Q: What does r2SCAN meta-GGA give for Mg2TaN3 (Cmc21)?
A: The E_f is -1.27 eV atom⁻¹.